formula  space group  system  method  remark  hole mass (harmonic mean over directions) [m_e]
La<sub>2</sub>Ba<sub>2</sub>O<sub>5</sub>  P2<sub>1</sub>/c  biaxially strained by +1.5% in the (001) plane  r2SCAN  doubtful  3.059